Q: What does HISS give for Cu3FeS4 (space group I-42m, No. 121)?
A: The magnetic moment per atom is 0.38 μB/atom.